Formula	Symmetry	Theory	Remark	Result	experimental value
LaCeS2F2	#99	DFT-HSE06	-	calculated min. direct gap 2.17 eV	-
zincblende GaN	#216	DFT-HSE06	-	calculated min. direct gap 3.00 eV; calculated fundamental gap including spin–orbit effects 3.00 eV	band gap 3.3 eV (zincblende, low temperature), band gap 3.3 eV (zincblende, 0 K, direct)
RbNaAg2Se2	#164	DFT-HSE06	-	calculated min. direct gap 1.02 eV; calculated fundamental gap including spin–orbit effects 0.99 eV	-
NaBeInBr4	#11	DFT-HSE06	-	calculated min. direct gap 4.52 eV; calculated fundamental gap including spin–orbit effects 3.95 eV	-
C12H4O2S5	#2	r²SCAN+rVV10	-	calculated min. direct gap 1.38 eV	-
LiScIn4S8	#160	DFT-r2SCAN	-	calculated min. direct gap 1.40 eV	-
Zn3I2Cl4	#115	DFT-HSE06	-	calculated min. direct gap 2.98 eV; calculated fundamental gap including spin–orbit effects 2.62 eV; calculated smallest same-k valence-to-conduction gap with SOC 2.62 eV	-
Na2MgZnF6	#14	DFT-r2SCAN	-	calculated min. direct gap 6.21 eV	-
Rb3PrPm2Te6	#12	DFT-HSE06	4f levels left out	calculated min. direct gap 2.47 eV; calculated fundamental gap including spin–orbit effects 1.62 eV; calculated smallest same-k valence-to-conduction gap with SOC 2.35 eV	-
FeScIrO6	#163	DFT-HSE06	-	calculated min. direct gap 1.52 eV	-
Sr2ZnMnO2S2	#156	DFT-HSE06	-	calculated min. direct gap 3.30 eV	-
C12H19BiCl2N2	#2	DFT-HSE06	-	calculated min. direct gap 4.70 eV; calculated fundamental gap including spin–orbit effects 4.34 eV; calculated smallest same-k valence-to-conduction gap with SOC 4.34 eV	-